First-principles data

[r2SCAN meta-GGA] Co4La3Si4 (Immm, no. 71), (101) facet: E_vac − EF = 3.01 eV
[r2SCAN+rVV10] Pd4Th3 (R-3, no. 148), (14-50) facet: E_vac − EF = 3.49 eV